Simulation summary

1T-WS2 (P-3m1), at 1 GPa | LAK (remark: doubtful: it includes the strain energy of another functional's geometry) | enthalpy relative to the trigonal prismatic 2H phase: 334.0 meV/atom